{"formula": "V2SSe3", "sg": "P3m1", "xc": "DFT (LDA)", "magnetic moment per atom [μB per atom]": 0.1}
{"formula": "Al4NiCo2Ir", "sg": "P4/mmm", "xc": "DFT-PBEsol", "magnetic moment per atom [μB per atom]": 0.1}
{"formula": "SnFe2Si", "sg": "P-6m2", "xc": "DFT-PBE", "magnetic moment per atom [μB per atom]": 0.7}
{"formula": "Li2MgMnF7", "sg": "Ima2", "xc": "DFT-r2SCAN", "magnetic moment per atom [μB per atom]": 0.4}
{"formula": "NiAs2O6", "sg": "P-31m", "xc": "LDA+U", "magnetic moment per atom [μB per atom]": 0.2}
{"formula": "VReS2Se2", "sg": "P3m1", "xc": "DFT-PBEsol", "magnetic moment per atom [μB per atom]": 0.0}
{"formula": "L10 GaMn", "xc": "DFT-PBEsol", "magnetic moment per atom [μB per atom]": 1.2}
{"formula": "NbCo2Ni", "sg": "P4/mmm", "xc": "DFT-PBEsol", "magnetic moment per atom [μB per atom]": 0.2}
{"formula": "FeLi3N2", "sg": "Ibam", "case": "-1.2% uniaxial strain parallel to [010]", "xc": "DFT-PBEsol", "magnetic moment per atom [μB per atom]": 0.1}
{"formula": "MnCoNi6", "sg": "R-3m", "xc": "DFT-r2SCAN", "magnetic moment per atom [μB per atom]": 1.2}
{"formula": "rocksalt NiO", "case": "(001) in-plane biaxial strain of +1%", "xc": "DFT-PBEsol", "remark": "not the ground state", "magnetic moment per atom [μB per atom]": 0.6}
{"formula": "Ag3Co3Fe2", "sg": "P4mm", "case": "-0.75% uniaxial strain parallel to [001]", "xc": "DFT (LDA)", "magnetic moment per atom [μB per atom]": 1.2}